formula  system  theory  remark  core-level C 1s binding energy (from the vacuum level of the adsorbate-free surface, calibrated to one measured line) [eV]
fluorinated monoclinic HfO$_{2}$(-111) with a surface F density of 18.3 × 10¹⁴ cm⁻²  C atom (bonded to 3 H and C; C-C 1.51 Å; one of 3 alike) of intact adsorbed Si(OEt)4, adsorbate coverage of 0.76 per nm²  HSE06 ΔSCF on r2SCAN+rVV10 geometries  its lab check passed, but had no case like this; the surface is metastable, as it has a lower form; a bond of the surface opens  291.99